{"formula": "SiO2 on 4H-SiC(0001) and (000-1)", "case": "interstitial H (charge -1; 2.5 Å into the 4H-SiC from the interface at the Si face (0001) of 4H-SiC; nearest its centre are H at 0.0 Å, Si at 1.7 Å and Si at 1.8 Å) in a stack", "xc": "PBEsol on HSE06 geometries", "remark": "atoms' shifts narrowly missed their lab check; one small model of the interface", "initial-state O 1s binding-energy shift caused by the defect (one atom 3.4 Å from the defect's centre) [eV]": -0.84, "initial-state Si 2p binding-energy shift caused by the defect (one atom 3.5 Å from the defect's centre) [eV]": -0.45, "initial-state Si 2p binding-energy shift caused by the defect (mean over 4 atoms 3.6 Å from the defect's centre) [eV]": -0.47}
{"formula": "the gas-phase reaction NbO(NH2)3 → NbO(NH2)2 + NH2", "xc": "ωB97M(2)//PBE0-D3(BJ)", "remark": "not checked against measurements", "bond dissociation enthalpy at 298 K [kJ/mol]": 394.3}
{"formula": "SiH2N(CH3)2* → N(CH3)2* + SiH2* over Ni-terminated δ-Ni2Si (100) (b < a < c)", "xc": "rev-vdW-DF2", "N-Si distance in the transition state (breaking bond) [Å]": 2.79, "magnitude of the transition state's imaginary frequency (rigid slab) [cm-1]": 122, "net Bader charge on the adsorbate in the transition state [e]": -0.32, "zero-point correction to the forward barrier [eV]": -0.03}
{"formula": "reaction MoH(cyclo[CCHCHCHCH])(CO)3* → MoH(CO)3* + cyclo[CCHCHCHCH]* on Mo(110)", "xc": "RPBE//rev-vdW-DF2", "remark": "the barrier may be far too high, as the path may not begin at the reactant's lowest pose", "activation barrier from the adsorbed reactant [eV]": 0.62}
{"formula": "TiO2 (anatase, 16 f.u.) with 2 of the Ti sites occupied by Er and 1 of the O sites vacant", "case": "lowest arrangement found, stress-free, space group P1, the ideal anatase cell's axes a ≤ b, single domain at 0 K and fixed strain", "xc": "PBEsol", "remark": "the same calculation in r2SCAN+rVV10 missed its lab check; the anatase cell is probably only metastable; functionals disagree on whether it's polar; the cell is polar, so this may be a frozen ferroelectric's response", "lowest principal static permittivity": 24.9, "middle principal static permittivity": 47.7, "highest principal static permittivity": 56.3}
{"formula": "TiN (titanium nitride)", "sg": "Fm-3m", "case": "in hydrostatic tension", "xc": "r2SCAN", "remark": "run without spin, though a magnetic state lies lower at the highest stress; past the first instability in r2SCAN", "hydrostatic tensile stress (at 6% mean linear strain) [GPa]": 35.7, "hydrostatic tensile stress (at 8% mean linear strain) [GPa]": 41.8, "hydrostatic tensile stress (at 10% mean linear strain) [GPa]": 46.0, "hydrostatic tensile stress (at 12% mean linear strain) [GPa]": 48.6, "hydrostatic tensile stress (at 14% mean linear strain) [GPa]": 50.1, "hydrostatic tensile stress (at 16% mean linear strain) [GPa]": 50.7}
{"formula": "perovskite SrHfO3 with 1 Al for Hf and 1 interstitial H in 8 formula units", "case": "lowest arrangement found, stress-free, space group P1, pseudocubic axes a ≤ b ≤ c, single domain at 0 K and fixed strain", "xc": "PBEsol", "remark": "the same calculation in r2SCAN+rVV10 missed its lab check; the cell is polar, so this may be a frozen ferroelectric's response", "mean static permittivity": 32.3, "static permittivity along a": 30.7, "static permittivity along b": 32.3, "static permittivity along c": 33.9}
{"formula": "hydroxyl-covered monoclinic HfO2(-111) with OH densities of 2.3 nm⁻² (terminal) and 2.3 nm⁻² (bridging)", "case": "N atom (in C3H8HfN; bonded to 2 C and Hf) of the adsorbed product of the step O-H* + (O)2Hf(NEtMe)2* → (O)3Hf(NEtMe)* + HNEtMe (earlier: Hf(NEtMe)4 binds at O-H and loses NEtMe as HNEtMe, then the grafted group loses NEtMe as HNEtMe to another O-H), coverage 0.76 per nm²", "xc": "PBEsol ΔSCF on r2SCAN+rVV10 geometries", "remark": "its lab check passed, but had no case like this; the product may have lower forms", "core-level N 1s binding energy (from the vacuum level of the adsorbate-free surface, calibrated to one measured line) [eV]": 402.96}
{"formula": "Cl-covered Pd(110) at a coverage of 18.7 Cl atoms/nm², starting from the clean surface", "case": "0.86 nm² cell", "xc": "r2SCAN+rVV10", "remark": "a rebuilt layer, which a real surface needn't reach; its electronic state is in doubt; r2SCAN+rVV10's magnetism here may be an artefact", "mean Bader charge before the modification (lifted surface Pd bonded to 4 Cl of the added atoms) [e]": -0.02, "mean Bader charge after the modification (lifted surface Pd bonded to 4 Cl of the added atoms) [e]": 0.65, "mean length of the intact back bonds to Pd before the modification (lifted surface Pd bonded to 4 Cl of the added atoms) [Å]": 2.751, "mean length of the intact back bonds to Pd after the modification (lifted surface Pd bonded to 4 Cl of the added atoms) [Å]": 3.032}
{"formula": "bare Pt(111)", "case": "one impact of a neutral 4 eV Xe atom, incident at 45° from the normal, on a line that passes 1.69 Å from Pt at the top and 0.41 Å from Pt at the top, slab at 0 K, at the moment of the greatest force on the projectile", "xc": "r2SCAN+rVV10 on r2SCAN geometries", "remark": "not checked against measurements; one trajectory, not a mean", "potential energy (relative to the slab at rest and the projectile far away) [eV]": 1.08}
{"formula": "NH2 adsorbed on Ru(0001), with a full layer of H in fcc hollows", "case": "coverage 0.99 per nm², reacted: NH3 (with H from the surface, on Ru)", "xc": "rev-vdW-DF2", "remark": "not checked against measurements; other products may be lower", "reactive adsorption energy from the gas (negative if exothermic) [eV]": -2.78}
{"formula": "(10-14)-oriented NiCl2 surface", "case": "ligand transfer Cl* + Si(CH3)3(NMe2) → NMe2* + SiCl(CH3)3, which hands NMe2 to a top Ni atom (originally bonded to 5 Cl), 1.44 nm² cell", "xc": "RPBE//r2SCAN+rVV10", "remark": "not checked against measurements; its electronic state is in doubt", "reaction energy (from the separated reactants to the adsorbed products, before desorption) [eV]": 1.19}